Computed values

Crystal & Space group & Theory & Remark & Result & experiment \\
\hline
bcc Fe & Im-3m & r2SCAN & - & largest atomic moment 2.81 μB; magnetisation 2.63 T; size of the spin polarisation at Fermi level 65 %; lead of parallel spins over the best other order 357 meV per magnetic atom & ordered moment = 2.175 μB (α, for Fe, 300 K, spin moment), saturation magnetisation = 2.14 T (bcc) \\
Bi16AuSc15S48 & R3 & r2SCAN & - & largest atomic moment 0.52 μB; magnetisation 0.00 T; lead of parallel spins over the best other order -1 meV per magnetic atom & - \\
Mg$_{16}$Hf$_7$TaO$_{32}$ & C2/m & r2SCAN & the magnetic order is undecided & largest atomic moment 0.35 μB; magnetisation 0.02 T; lead of parallel spins over the best other order 0.0 meV per magnetic atom & - \\
La$_5$Si$_3$ & P6$_3$/mcm & r2SCAN & - & largest atomic moment 0.21 μB; magnetisation 0.12 T; size of the spin polarisation at Fermi level 34 %; lead of parallel spins over the best other order 14 meV per magnetic atom & - \\